C10H13NO4 (space group P-1) / r²SCAN+rVV10 / electron effective mass: 5.30 m_e
GdYO3 (space group Pnma, No. 62) / r²SCAN shifted to the HSE06 gap / onset of direct absorption at 1 per μm: 6.19 eV / calculated onset above band gap: 0.03 eV / onset of direct absorption at 10 per μm: 6.31 eV / direct absorption at 589 nm: 0.00 per μm / efficiency of an ideal solar cell 0.5 μm thick by direct absorption: 0.0 %
Eu2BN2I (space group P21/m, No. 11) / r2SCAN meta-GGA / volume: 22.9 Å³/atom
TlLaTeSe (space group R3m, No. 160) / r²SCAN+rVV10 / formation energy: -1.48 eV/atom